First-principles data

monoclinic Al₄AsB₂N₄P [Cm] by PET-OMat-S (machine-learned potential) => ΔE_f -0.8 eV atom⁻¹
CaIn2PbI5Br [P1] by HSE => ΔE_f -1.1 eV atom⁻¹
monoclinic Ba₃P₄Zn₂ [C2/m] by GGA-PBEsol => ΔE_f -0.9 eV atom⁻¹
rhombohedral Mg₃Pb₄Se₂Te₅ [R3m] by GGA-PBEsol => ΔE_f -0.5 eV atom⁻¹
trigonal Au₃RbSe₂ [P3̄m1] by PBEsol+D3(BJ) (remark: doubtful: it relaxed to a cell whose proportions differ from the given one's by over 8%) => ΔE_f -0.3 eV atom⁻¹
monoclinic As₃ClI₂Sr₆ [C2/m] by r²SCAN => ΔE_f -1.8 eV atom⁻¹
monoclinic Au₁₀NbTa [C2/m] by OFR2 => ΔE_f 0.0 eV atom⁻¹
MgCd4O5 [I4/m] by DFT-LDA (remark: doubtful: it includes the strain energy of another functional's geometry) => ΔE_f -1.6 eV atom⁻¹
cubic CrRu₄V₃ [Im3̄m] by AM05 => ΔE_f -0.1 eV atom⁻¹
tetragonal MgO₄Zn₃ [P4̄m2] by RPA@r²SCAN => ΔE_f -2.0 eV atom⁻¹
trigonal Cd₅Hg₃S₈ [P3m1] by HSE => ΔE_f -0.6 eV atom⁻¹
monoclinic O₆SnTa₂ [C2/c] by r²SCAN => ΔE_f -2.7 eV atom⁻¹